Computed values

compound, space group, case, method, remark, result
monoclinic HfO₂, -, "Vac(O)–In(Hf) pair, in its lowest form at each charge", HSEsol, not checked against measurements, "charge-state +2 relaxation volume, Fermi level pinned to the valence band edge 1.3 Å^3; defect relaxation volume in charge state +2 at EF = E_CBM 5.0 Å^3"
wurtzite AlN, P6₃mc, "S(N)–Mg(Al) pair, in its lowest form at each charge", HSE06, not checked against measurements, "charge-state +1 relaxation volume, Fermi level pinned to the valence band edge 16.3 Å^3; defect relaxation volume in charge state +1 at EF = E_CBM 23.3 Å^3; sensitivity of the defect formation energy to biaxial tensile strain in the (001) plane, charge state +1, electron chemical potential at the VBM -291 meV/%; dE_f/dε for uniaxial stress ∥ [100] (ε > 0 in tension, q = +1, EF = E_VBM, min. over orientations) -116 meV/%; strain coefficient of the formation energy (tension positive) for uniaxial loading along [100] with free lateral relaxation, most positive over orientations, charge +1, Fermi level at EV -97 meV/%"